First-principles data

spin-polarised G₀W₀@HSE06 (with r2SCAN+U's spin-orbit coupling added) gives CuNi₉O₁₀ (P1̄) an energy of the lowest unoccupied d state above the CBM (G0W0 on HSE06, with SOC) of 0.00 eV.